compound & space group & case & method & result & measured \\
\hline
ZnTi(BO$_{3}$)$_{2}$ & R-3 & compare: mixture & DFT (PBE) & volume in PBE 9.43 Å³ per atom; formation energy in PBE -2.361 eV per atom & - \\
barium cobalt oxide (Ba$_{4}$CoO$_{5}$) & R-3m & - & r2SCAN+U & density 5.33 g/cm³ & - \\
NbO$_{2}$F & P3m1 & - & r2SCAN meta-GGA & density 3.65 g/cm³; cohesive energy 6.29 eV/atom & NbO2F (cubic, Pm-3m): density 4 g/cm³ (298 K) \\
intermetallic Sr$_{2}$MnBi$_{2}$ & P-6m2 & - & r2SCAN meta-GGA & volume 34.8 Å³/atom & - \\
cesium calcium thorium oxide (Cs$_{2}$CaThO$_{4}$) & Pnnm & - & HSE06 hybrid DFT & computed least direct gap 4.11 eV & - \\
europium palladium silicide (EuPd$_{2}$Si$_{2}$) & I4/mmm & - & r2SCAN meta-GGA & density 7.85 g/cm³; energy above competing phases -60 meV/atom; cohesive energy 4.79 eV/atom; states at Fermi level 0.74 per eV per atom & - \\
K2As3 & Fmmm & - & HSE06 hybrid DFT & computed least direct gap 0.92 eV & - \\
KMn(CO$_{3}$)$_{2}$ & P-1 & - & r2SCAN+U fit to orders, Monte Carlo & Néel temperature by the fit to orders 29 K & - \\